Computed values

[HISS] tetragonal Au2TiAl in No. 123: net moment = 0.3 μB/atom